First-principles data

At the GGA-PBE level, the (11-20) surface of InAlSbBi in R3m (9.2 Å film) shows an electron affinity of 3.85 eV.